- tetragonal Lu2Si4TaNbO16 in P-4m2, No. 115: r²SCAN (remark: doubtful: it includes the strain energy of another functional's geometry) enthalpy of mixing ΔH_mix from the I-4m2 end members LuSi2NbO8 and LuSi2TaO8 0.052 meV per atom